Computed values

[PBE+D3(BJ)] WMoSe₄ (tungsten molybdenum selenide) in P-3m1, No. 164, neutral Se-on-W antisite defect (Se_W), 36-atom cell: mean outward displacement of first-shell atoms from the defect site = 0.124 Å, maximum host-atom displacement = 0.177 Å
[PBEsol] Fe-Co compound Fe₅Co₃ in Im-3m, No. 229, neutral Fe vacancy (V_Fe) (next to 8 Fe), 32-atom cell: mean outward displacement of first-shell atoms from the defect site = -0.070 Å, maximum host-atom displacement = 0.070 Å
[PBEsol] Sn₃Ge₃N₈ in R-3m, No. 166, neutral Ge vacancy (V_Ge) (6-fold site), 28-atom cell: mean outward displacement of first-shell atoms from the defect site = 0.117 Å, maximum host-atom displacement = 0.119 Å
[r²SCAN] B2 MnPd in Pm-3m, neutral Pd vacancy, 32-atom cell: mean outward displacement of first-shell atoms from the defect site = -0.080 Å, maximum host-atom displacement = 0.081 Å
[PBEsol] tetragonal gamma-AlLiO₂, neutral Al-on-Li antisite defect (Al_Li), 32-atom cell: mean outward displacement of first-shell atoms from the defect site = -0.086 Å, maximum host-atom displacement = 0.445 Å
[PBEsol] NbSiAs in P4/nmm, No. 129, neutral Nb vacancy (V_Nb), 24-atom cell: mean outward displacement of first-shell atoms from the defect site = -0.034 Å, maximum host-atom displacement = 0.076 Å
[r²SCAN] ZrWSi in P31m, neutral Zr-on-W antisite, 27-atom cell: mean outward displacement of first-shell atoms from the defect site = 0.088 Å, maximum host-atom displacement = 0.132 Å
[PBE] Si₂CSn in R3m, No. 160, neutral C-on-Si antisite defect (C_Si) (next to 3 Si and 1 Sn), 28-atom cell: mean outward displacement of first-shell atoms from the defect site = -0.276 Å, maximum host-atom displacement = 0.297 Å
[PBEsol] ZrHfSi₂O₈ in I-4m2, No. 119, neutral Zr-on-Si antisite defect (Zr_Si) (site 1 of 2), 36-atom cell: mean outward displacement of first-shell atoms from the defect site = 0.217 Å, maximum host-atom displacement = 0.396 Å
[PBEsol] cubic WO₃, neutral O vacancy (V_O), 32-atom cell: mean outward displacement of first-shell atoms from the defect site = 0.106 Å, maximum host-atom displacement = 0.106 Å
[r²SCAN] In₄P₂AsSb in Amm2, No. 38, neutral As-on-In antisite defect (As_In) (next to 2 P and 2 Sb), 32-atom cell: mean outward displacement of first-shell atoms from the defect site = -0.036 Å, maximum host-atom displacement = 0.126 Å
[PBEsol] Mo-Ir-Pt compound Mo₆IrPt in Pm-3, No. 200, neutral Ir vacancy (V_Ir), 32-atom cell: mean outward displacement of first-shell atoms from the defect site = -0.064 Å, maximum host-atom displacement = 0.064 Å